DFT results

compound  system  functional  remark  result
α-cristobalite SiO2(101) with 4.9 single silanols per nm²  C atom (in C6H18HfN3; bonded to 3 H and C; one of 2 alike) of the adsorbed product of the step O-Hf(NEtMe)3* + NH3 → O-Hf(NH2)(NEtMe)2* + HNEtMe (earlier: Hf(NEtMe)4 binds at O-H and loses NEtMe as HNEtMe), coverage 0.61 per nm²  HSE06 ΔSCF on r²SCAN+rVV10 geometries  its lab check passed, but had no case like this; the product may have lower forms  C 1s BE (vs. E$_{vac}$ of the adsorbate-free surface, one-point calibration to experiment) 289.78 eV
adsorbate-free Ru(0001)  C atom (in CH3; bonded to 3 H, and to 3 Ru of the surface; one of 2 alike) of reacted GaMe3 (split into CH3Ga (on Ru) and 2 × CH3 (on Ru)), areal coverage of 0.99 per square nanometer  PBEsol ΔSCF on r²SCAN+rVV10 geometries  its lab check passed, but had no case like this; other products may be lower  C 1s binding energy (referenced to the Fermi level, calibrated to one measured line) 284.27 eV
p(2×1)-O/Mo(110) (0.5 ML, threefold hollow)  C atom (bonded to H, O and C, and to Mo of the surface) of intact adsorbed benzaldehyde, areal coverage of 0.89 per square nanometer  PBEsol ΔSCF on r²SCAN+rVV10 geometries  its lab check passed, but had no case like this  C 1s binding energy (referenced to the Fermi level, calibrated to one measured line) 284.38 eV